rhombohedral TaV2N3 (R32) by HSE06 hybrid DFT -> volume 9.2 A^3/atom
monoclinic SrB2S4 (Cc), N_S center (site 2 of 4), sublattice concentration 1/24 by HSE06 hybrid DFT -> calculated largest E_g near the Fermi energy 2.032 eV, calculated energy of the lowest unoccupied state relative to the highest occupied state 2.032 eV, total spin magnetic moment of the cell 1 μ_B
rhombohedral CoSnF6(10-10) slab (R-3), 4.5 Å thick film by DFT (PBEsol) -> ionization potential (IP) 6.28 eV
cubic perovskite BaMoO3 (Pm-3m), K_Ba center, dopant: K, 25% by HSE12 -> electronic density of states near the Fermi level (within about 0.4 eV) 0.275 states/eV per atom
monoclinic HgGa2S2Se2 (C2), Li_i^{0} center, simulation box of 35 atoms by r2SCAN meta-GGA -> calculated largest E_g near the Fermi energy 1.646 eV, calculated energy of the lowest unoccupied state relative to the highest occupied state 0.000 eV
monoclinic LaCoC2 (Cc), Ni_Co center, sublattice concentration 1/8 by HSE06 hybrid DFT -> substitution energy E_sub -0.53 eV
rhombohedral RuTlF6 (R-3m) by DFT (PBEsol) -> second-order elastic constant C44 4.56 GPa, largest on-site spin moment 1.712 μ_B, polycrystalline Poisson's ratio ν (Hill average) 0.332, polycrystalline P-wave velocity 2.198 km s⁻¹, polycrystalline transverse sound velocity 1.102 km s⁻¹, Debye temperature from elastic constants 145.2 K
orthorhombic Sn2CdTeS2 (Cmcm) by HSE06 hybrid DFT (remark: doubtful: the cell and its end members may not have kept one structure) -> mixing energy relative to Sn2CdS3 and Sn2CdTe3 in the I4/mmm structure 57.59 meV/atom
tetragonal Mg2SnSiAs4 (I-4) by DFT (PBEsol) -> formation energy -0.28 eV atom⁻¹
As5P (Aem2) by DFT-LDA -> lowest zone-center optical phonon frequency (negative if imaginary) 16.62 cm-1
orthorhombic Co4Ni (Immm) by DFT (PBEsol) -> formation energy 0.01 eV atom⁻¹
trigonal Ti4V2C3N3 (P3m1) by PET-MAD-S 1.6 (machine-learned potential) -> incompressibility 248 GPa
La4CoTe2 (I4/mmm) by PET-OMat-S (machine-learned potential) (remark: without LO-TO splitting) -> top zone-centre optical mode 151 cm-1
orthorhombic Sc2WBiO8(010) slab (Cmmm), 6.9 Å thick film by HSE06 hybrid DFT (remark: doubtful: it includes the strain energy of another functional's geometry) -> surface formation energy 0.45 J/m²
triclinic Ta8Nb2C5 (P-1), Ti_Ta center (site 1 of 4), sublattice concentration 1/16 by r2SCAN+rVV10 (remark: doubtful: it includes the strain energy of another functional's geometry) -> substitution energy E_sub -0.22 eV
Sr3Ta4O12 (Im-3) by r2SCAN meta-GGA -> cell length a 7.987 Å
HfGeTe, (100) film, about 10 Å thick, with Sn for the outermost Ge by HSE06 hybrid DFT (remark: doubtful) -> work function 4.30 eV
monoclinic Sc6GeSe2S3(010) slab (C2/m), 16.8 Å thick film by DFT-LDA (remark: doubtful: it includes the strain energy of another functional's geometry) -> surface formation energy 1.14 J/m²
orthorhombic Na2AuSb (Cmcm), As_Sb center, sublattice concentration 1/8 by HSE06 hybrid DFT -> calculated largest E_g near the Fermi energy 0.665 eV, calculated energy of the lowest unoccupied state relative to the highest occupied state 0.665 eV
hexagonal Nb3Te4 (P6_3/m), I_Te center (6-fold site), sublattice concentration 1/16 by DFT (PBEsol) -> electronic density of states near the Fermi level (within about 0.4 eV) 0.407 states/eV per atom
tetragonal LaNiGeN(100) slab (P4/nmm), 5.7 Å thick film by r2SCAN meta-GGA -> average nearest-neighbor distance ⟨d_NN⟩ 2.105 Å, vertical distance between the film's topmost and bottommost nuclei 4.171 Å, shortest interatomic distance d_min 1.892 Å
Be8HfZr3 (Fmmm) by OFR2 (remark: doubtful: it includes the strain energy of another functional's geometry) -> formation energy -0.20 eV atom⁻¹
Mn3Co2Pt2Ni5 (Pm), Au substituting for Pt (next to 4 Co, 4 Mn, 2 Ni and 2 Pt), 1 in 4 by GAM (remark: doubtful: it includes the strain energy of another functional's geometry) -> substitution energy E_sub 0.67 eV
rhombohedral In4AlN3P2(11-20) slab (R3m), 3.7 Å thick film by HSE06 hybrid DFT (remark: doubtful: it includes the strain energy of another functional's geometry) -> surface formation energy 0.33 J/m²